Simulation summary

formula & space group & case & method & remark & result \\
\hline
an interstitial O2 molecule in amorphous InGaZnO4 (cooled at 3 K/ps) & - & at a site beside a void where it rests at charge 0 as a triplet O2 molecule, with O bonded to In at 2.58 Å, and O bonded to no metal & HISS & a learned potential made the glass; not checked against measurements, and a related check on crystals missed; one site in one model & effective correlation energy U 0.27 eV \\
quartz (silicon dioxide) & P3$_{2}$21 & complex of boron at the silicon position and germanium at the silicon position, charge 0, spin 1/2, about C1 symmetry, nucleus: B with 3 O at 1.37 Å, part of the defect, 2.31 Å from the atom with the most spin & r2SCAN on HSE06 geometries & - & quadrupole coupling eQVzz/h of ¹¹B 3.37 MHz; net spin on the atom (in its Voronoi cell) -0.004 electrons \\